Calculated properties

Formula	Case	Theory	Remark	Shift of the top interface's electron barrier from the stoichiometric interface's [eV]
a shorted capacitor of polar (Pca21) Hf0.5Zr0.5O2 (001) between W(110) electrodes	8 cation planes thick, ordered alloy, bcc W strained to fit the film, abrupt single-domain model, polarization counted from cubic fluorite, with 1 O added for each outermost cation at its top interface, polarized away from the top interface	RPBE on r2SCAN+rVV10 geometries	not checked against measurements	0.43